At the r2SCAN+rVV10 level, the etch step (*CH2)SiF2(CH3) + H2O(g) → *CH3 + SiF2(CH3)(OH)(g) (H2O breaking the last Si-C back bond) on α-cristobalite SiO2(101) slab terminated by 4.9 single Si–OH groups per nm² of surface (supercell cross-section 1.63 nm²) (remark: this method missed its lab check on barriers) shows an E_a (from the adsorbed state) of 2.21 eV, a relative TS energy (separated reactants = 0) of 1.51 eV and a reverse barrier height measured from the adsorbed product state of 2.68 eV.